| Compound | Case | Theory | Remark | Result |
|---|---|---|---|---|
| bare TiN(100) | one impact of a neutral 5 eV F atom, incident along the normal, on a line that passes 1.08 Å from N at the top and 1.12 Å from Ti 0.2 Å below the top, slab at 0 K | r2SCAN molecular dynamics | one trajectory, not a mean | largest depth attained by F along the inward normal from the uppermost host atom (negative above it) -0.85 Å; nearest approach of the impinging particle to any nitrogen atom 1.83 Å; nearest approach of the impinging particle to any titanium atom 1.43 Å |
| indium gallium oxide (amorphous, 1 In per 1 Ga) | H atom (neighbours In at 1.76 Å (which has 5 O); nearest O at 2.65 and 2.67 Å) at interstitial H (charge -1; as H on metal; nearest metals In at 1.8 Å, Ga at 2.9 Å, Ga at 3.0 Å, Ga at 3.2 Å and Ga at 3.3 Å) | LAK on r2SCAN geometries | such values missed their lab check, which had only other elements; a learned potential made the glass; usually not the lowest form at this charge | C_Q (e²qQ/h) of ²H 0.057 MHz; electric-field-gradient (EFG) asymmetry η 0.12 |
| N substituting for O near the SiO$_2$/GaN interfaces on both polar faces | interface 2 between GaN (N face, (000$\bar{1}$)) and amorphous SiO$_2$, 1.2 Å into the SiO$_2$, 2 Si nearest neighbours | r2SCAN | one site in one model; shallow levels aren't counted; includes a wider rearrangement of the stack | preferred charge state in the p-type limit (Fermi level at the GaN VBM) 2 e; stable charge state for the Fermi level at the GaN conduction band minimum -1 e |
| amorphous Ga-Zn oxide (Ga:Zn = 1:5) | O atom (bonded to 1 Ga and 2 Zn; 2.58 Å from the defect) at an O vacancy holding one H (charge -1; as H on metal; the missing O was bonded to 1 Ga and 3 Zn; nearest metals Ga at 1.6 Å, Zn at 1.7 Å, Zn at 2.1 Å, Zn at 2.2 Å and Zn at 3.0 Å) | HSE06 on r2SCAN geometries | such values missed their lab check; a learned potential made the glass; it may ionize in a larger cell; metals trap two of the electrons, and in HSE06 such forms are almost never as stable as charge +1 | ¹⁷O quadrupolar coupling constant C_Q 5.01 MHz |